DFT results

formula & space group & system & functional & remark & ΔH$_{f}$ [eV/atom] \\
\hline
Au$_{2}$WTaZr$_{4}$ & P4/mmm & 1 + 1 superlattice & vdW-DF3-opt1 & doubtful: it includes the strain energy of another functional's geometry & -0.28 \\